Computed values

Sc6InN7 in I4/mmm by SevenNet-l3i5 (machine-learned potential) → formation energy -1.62 eV/atom
InGa2Al4P7 in Imm2, neutral Ga vacancy (site 1 of 2), 28-atom cell by r2SCAN → mean radial shift ⟨Δr⟩ of the defect's first neighbours (negative if inward) -0.692 Å, largest displacement magnitude among host-lattice atoms 2.368 Å
Zn2Ta3NbN8 in R-3m by LDA → formation energy -1.36 eV/atom
orthorhombic GaAl4N5(001) in Immm, 21.7 Å thick film by HSE06 → average nearest-neighbor distance 1.989 Å, slab thickness between the outermost nuclei 20.09 Å, shortest interatomic distance 1.891 Å
orthorhombic K2S3(100) in Cmc2_1, 14.3 Å thick film by TASK → electron affinity 2.36 eV
chalcopyrite CuInS2 in I-42d by r2SCAN → shear modulus (VRH average) 27.24 GPa, E_VRH 72.75 GPa, elastic stiffness coefficient c11 94.20 GPa, elastic stiffness coefficient c12 62.32 GPa, elastic stiffness coefficient c13 63.34 GPa, elastic stiffness coefficient c33 96.04 GPa
orthorhombic Mo2NbVSe8 in Pmm2 by r2SCAN+D3(BJ) → atomic volume 20.8 A^3/atom
rhombohedral BaCa3Ir in R-3m, K-for-Ba substitution (K_Ba), on 1 of 7 sublattice sites by PBEsol → density of states within about 0.4 eV of the Fermi energy 0.759 states/eV per atom
monoclinic BiAs3Se6(010) in P2_1/m, 7.7 Å thick film by PBEsol → E_vac − E_VBM 5.28 eV
W3MoS4Te4, Cl-for-S substitution (Cl_S) (site 2 of 2) in a sheet, on 1 of 12 sublattice sites by PBEsol (remark: doubtful) → work function 3.83 eV
tetragonal PdAu2In(100) in I-4m2, 10.3 Å thick film by r2SCAN+D3(BJ) → work function 4.66 eV
RhCu4Zn5 in P4/mmm, (110) surface, 4.2 Å film by BEEF-vdW → work function 4.70 eV
orthorhombic Ba5Ag3 in Fmmm, neutral Ag vacancy (V_Ag) (site 1 of 3), 32-atom simulation cell, Ba-rich chemical potentials by PBEsol → energy of formation 0.31 eV
rhombohedral MgI2 in R-3m, two-dimensional (2D) nanosheet, layer count 2 by HSE06+BSE (remark: doubtful: differences from other cells or methods may come from unequal k-meshes, smearings or other settings) → EB of the lowest-lying direct exciton 0.806 eV, EX (lowest bright state) 4.155 eV
cubic ZrPdNiSn in F-43m, neutral antisite Ni on the Sn sublattice (Ni_Sn), 32-site supercell, all Δμ = 0 relative to the elemental phases by PBEsol → energy of formation 1.30 eV
AlB2-type MgB2, Sn-for-Mg substitution (Sn_Mg), on 1 of 24 sublattice sites by HSE06 (remark: doubtful: it includes the strain energy of another functional's geometry) → ΔE_sub 2.11 eV